- MgNiH<sub>3</sub> (space group Pm-3m): PBEsol bulk modulus 118 GPa
- TiP<sub>2</sub>O<sub>6</sub>S (space group Fdd2): r²SCAN+rVV10 bulk modulus 73 GPa
- ZrHgCd2 (space group P4/mmm): r²SCAN bulk modulus 91 GPa
- TiNbRu<sub>2</sub> (space group Cmmm): r²SCAN bulk modulus 240 GPa
- Ca<sub>5</sub>Y<sub>3</sub>Te<sub>8</sub> (space group P4/mmm): r²SCAN+rVV10 bulk modulus 50 GPa
- ordered InAs<sub>0.25</sub>P<sub>0.75</sub> (space group Pmn2<sub>1</sub>): r²SCAN+rVV10 bulk modulus 68 GPa
- K<sub>2</sub>NaAgAl<sub>4</sub>S<sub>8</sub> (space group P2<sub>1</sub>/c): r²SCAN+rVV10 bulk modulus 44 GPa
- Na2PdSn (space group F-43m): r²SCAN+rVV10 bulk modulus 52 GPa
- rutile-type zirconia: r²SCAN bulk modulus 213 GPa; vs measured: ZrO2 (ZrO2 type, 7-coordinated, P21/c): bulk modulus = 210 GPa
- ordered Mg<sub>0.2</sub>Zn<sub>0.8</sub>S (space group Cmc2<sub>1</sub>): r²SCAN+rVV10 bulk modulus 76 GPa
- β-brass (CuZn) (space group Pm-3m): r²SCAN+rVV10 bulk modulus 142 GPa; vs measured: bulk modulus = 116 GPa
- Ni<sub>2</sub>In<sub>2</sub>O<sub>7</sub> (space group Fd-3m): r²SCAN+U bulk modulus 228 GPa